First-principles data

| compound | space group | system | theory | remark | surface energy [J/m²] | experiment |
|---|---|---|---|---|---|---|
| V2ReH | I-4m2 | (105) surface | r²SCAN | - | 2.87 | - |
| (101̄7)-oriented LuSbTe₃ surface | R3̄m, #166 | - | r²SCAN+rVV10 | - | 0.53 | - |
| K3La2O4 | P-3m1 | (01-13) surface | r²SCAN | - | 0.37 | - |
| Li2Ni19Si6O32 | C2/m | (112) surface | r²SCAN | may be polar | 1.49 | - |
| (011)-oriented NbRuB₂ surface | Pmc2₁, #26 | - | GGA-PBEsol | - | 2.88 | - |
| (011)-oriented GdReCo surface | Imma, #74 | - | r²SCAN | - | 2.14 | - |
| (101̄7)-oriented TlScTe₂ surface | R3̄m, #166 | - | r²SCAN | - | 0.27 | - |
| (0001)-oriented Mn₂Ni₈Ga₃Al₂Si surface | R3̄m, #166 | - | r²SCAN | - | 1.81 | - |
| CdZnGe2As4 | I-4 | (103) surface | r²SCAN | - | 0.69 | - |
| (101̄1)-oriented Mg₂WBe₃C₄ surface | P3̄m1, #164 | - | r²SCAN | - | 1.49 | - |
| (010)-oriented K₂GeH₂ surface | P1̄, #2 | - | r²SCAN | - | 0.18 | - |
| (101̄1)-oriented Os₂B surface | P6₃/mmc, #194 | - | r²SCAN | - | 3.30 | - |
| (010)-oriented Y₈Pt₈O₂₇ surface | Pmm2, #25 | - | r²SCAN | may be polar | 1.67 | - |
| (0001)-oriented LiMg₆B₂ surface | P3m1, #156 | - | GGA-PBEsol | - | 0.37 | - |
| (211)-oriented Sr₂OBr₂ surface | Ibam, #72 | - | r²SCAN | - | 0.40 | - |
| (111)-oriented In₃GeO₆ surface | Ia3̄, #206 | - | r²SCAN | perhaps lowered by a distortion | 0.44 | - |
| (101)-oriented HfZnGa₂ surface | P4/mmm, #123 | - | r²SCAN | - | 1.50 | - |
| (101̄4)-oriented ZnMnTi₂O₆ surface | R3, #146 | - | r²SCAN+U | may be polar | 1.92 | - |
| HgAl2SiSb4 | I-4 | (001) surface | r²SCAN | may be polar | 0.59 | - |
| (001)-oriented CeBiNTe₂ surface | P4/nmm, #129 | - | r²SCAN | - | 0.09 | - |
| (011̄5)-oriented SiBCP surface | R3m, #160 | - | r²SCAN+rVV10 | may be polar | 2.68 | - |
| type-II clathrate Si | Fd-3m | (331) surface | r²SCAN | - | 1.20 | Si (phase not stated): surface energy 1.8 J/m² (single crystal, 77 K, fracture surface energy, in liquid nitrogen) |
| Li6Cd5SnSb4 | I-4 | (301) surface | r²SCAN+rVV10 | - | 0.57 | - |
| tin disulfide (SnS₂) | Fd3̄m, #227 | (111) surface plane | r²SCAN+rVV10 | - | 0.52 | - |
| TaC | P63/mmc | (20-21) surface | r²SCAN | - | 2.61 | TaC (phase not stated): mean surface energy 1.29 J/m² (1373 K) |
| (102)-oriented PbSc₂Te₄ surface | Pnma, #62 | - | r²SCAN | - | 0.42 | - |
| (0001)-oriented Li₄Ag₂Te₃ surface | P3̄m1, #164 | - | r²SCAN+D4 | - | 0.39 | - |
| ScWC2 | R-3m | (10-14) surface | r²SCAN | - | 1.33 | - |
| magnesium ditelluride (MgTe₂) | Pnnm, #58 | (001) surface plane | r²SCAN+rVV10 | perhaps lowered by a distortion | 0.46 | - |
| (100)-oriented FeNiSb₆ surface | Pn3̄, #201 | treated as non-magnetic | r²SCAN | - | 0.82 | - |
| defect chalcopyrite ZnGa2Se4 | I-4 | (101) surface, another cut | r²SCAN+rVV10 | - | 0.72 | - |
| (130)-oriented Ir₂Pt₆BeSi₃ surface | Cmmm, #65 | - | r²SCAN | - | 2.28 | - |